DFT results

According to DFT (PBEsol), Cu5Sn (C2) has a calculated band gap of 0.00 eV. In experiments on Cu5Sn (phase not stated), the band gap is 0 eV (metallic, no gap).